At the r2SCAN level, orthorhombic HfCu(010) surface in Cmcm shows a surface energy γ of 1.8 J/m2.
According to r2SCAN, tetragonal FeTiN$_2$ in P4/mmm has a mass per unit volume of 5.82 g/cm³, an E$_{hull}$ (compound itself excluded from the hull) of 78 meV per atom, a cohesive energy per atom of 5.71 eV per atom and a density of states at the Fermi level of 0.33 per eV per atom.
According to r2SCAN, the (110) surface of Ti2CuAuSi2 in P-4m2 has a work function of 4.6 eV.
According to r2SCAN, layered perovskite Sr$_2$MoO$_4$(101) surface has a surface energy γ of 1.2 J/m2.